Computed values

## Cu<sub>2</sub>Ga<sub>3</sub> [P-3m1], +1.5% [0001] uniaxial strain
AM05 results
volume: 14.9 Å³/atom